Computed values

| Formula | Symmetry | Case | Theory | Remark | Result |
|---|---|---|---|---|---|
| nickel disilicide | Fm-3m | Cd in an interstitial position (Cd_i) | RPBE on r²SCAN geometries | not checked against measurements; it pushes an atom of Si off its site | heat of solution of Cd from bulk cadmium 4.35 eV |
| titanium aluminide | P4/mmm | chlorine trapped by the aluminum vacancy, Cl coordination: 4 Ti + 4 Al, vacancy E_f included, Cl ref.: HCl with H2 evolved, Al ref.: pure element | r²SCAN | not checked against measurements; run without spin, though r2SCAN would give the crystal moments | solution energy E_sol excluding zero-point energy 2.66 eV; E_sol (with ZPE) 2.65 eV |
| single interstitial Ni atom in a-As2Se3 | - | charge state q = -1, electron chemical potential at midgap, average over the cells' most stable sites | DD-PBE0 on r²SCAN geometries | not checked against measurements; a learned potential made the glass; the guest binds to a flaw of the glass in some cells | solution energy relative to a free nickel atom -3.94 eV |
| Ta5N6 | P63/mcm | substitutional Cr impurity at the Ta site (CrTa), lowest-energy inequivalent site | r²SCAN | not checked against measurements; the ideal crystal is unstable in this method | heat of solution of chromium (references: bulk Cr and bulk Ta) 0.15 eV |